DFT results

formula & symmetry & functional & remark & highest-frequency Γ mode without LO–TO splitting [cm-1] \\
\hline
barium lanthanum niobium oxide (Ba$_2$LaNbO$_6$) & C2/m, #12 & PBEsol & without LO-TO splitting & 752 \\
TaW & Cmmm & PBE & without LO-TO splitting & 192 \\
thallium aluminum antimonide (TlAlSb$_2$) & P$\bar{4}$m2, #115 & MACE-MPA-0+D3(BJ) (machine-learned potential) & without LO-TO splitting & 286 \\
silver lead hafnium sulfide (Ag$_2$PbHfS$_4$) & C2/m, #12 & PET-OMat-S (machine-learned potential) & without LO-TO splitting & 294 \\